With r²SCAN + Landauer transport, we obtain for Mn solutes at the symmetric Σ3 (111)[1-10] tilt boundary in bcc Mo (sitting substitutionally on Mo positions, solute excess counted as 2.91 solute atoms per nm²) (remark: this method missed its lab check on pure metals' clean boundaries; what a magnetic solute adds depends strongly on the functional; the functionals differ on the solute's moment; may not be converged) a specific resistance added to the clean boundary's of 0.041 fΩ m², a specific resistance of 0.827 fΩ m², a mean electron reflection probability of 50.0 % and a Landauer conductance per area of 0.6047 ×10¹⁵ S/m².
Calculations on asymmetric CSL boundary of fcc Cu with an N interstitial, Σ75, 52.2°, (3 -4 0)/(2 -11 10) (site at rank 30 of 90 in descending stability according to a machine-learned interatomic potential, solute atoms per area 1.04 nm⁻²) with LAK + Landauer transport (remark: the same calculation in r2SCAN missed its lab check on pure metals' clean boundaries) yield a specific resistance added to the clean boundary's of 0.124 fΩ m², a specific resistance of 0.325 fΩ m², a mean electron reflection probability of 27.5 % and a Landauer conductance per area of 0.8454 ×10¹⁵ S/m².
With PBEsol + Landauer transport, we obtain for the Ti-doped (11-22)[1-100] symmetric tilt grain boundary in hcp Ru (sitting substitutionally on Ru positions, solute excess counted as 4.23 solute atoms per nm²) (remark: the same calculation in r2SCAN missed its lab check on pure metals' clean boundaries; may not be converged) a specific resistance added to the clean boundary's of 0.201 fΩ m², a specific resistance of 0.594 fΩ m², a mean electron reflection probability of 49.8 % and a Landauer conductance per area of 0.8390 ×10¹⁵ S/m².